Computed values

| Crystal | System | Theory | Remark | Result |
|---|---|---|---|---|
| P_Si with additional H near the SiO2/Si(001) interface of model 3 | distance from interface 1 into the Si: 3.4 Å | DFT-r2SCAN | one site in one model; this method missed its lab check | bond length Si-H (q = 0) 1.475 angstrom; harmonic Si-H stretch wavenumber, charge state 0 2207 cm⁻¹; anharmonic Si–H stretch-mode frequency at charge state 0 2125 cm⁻¹; harmonic Si-D bond-stretching wavenumber, charge state q = 0 1588 cm⁻¹; anharmonic Si-D LVM wavenumber, q = 0 1545 cm⁻¹ |
| substitutional S on the Si site with added H near the Si3N4/Si(001) interface | distance from interface 1 into the Si: 3.3 Å | DFT-r2SCAN | one site in one model; this method missed its lab check | bond length Si-H (q = +1) 1.469 angstrom; harmonic Si-H stretch wavenumber, charge state +1 2272 cm⁻¹; anharmonic Si–H stretch-mode frequency at charge state +1 2189 cm⁻¹; harmonic Si-D bond-stretching wavenumber, charge state q = +1 1635 cm⁻¹; anharmonic Si-D LVM wavenumber, q = +1 1592 cm⁻¹ |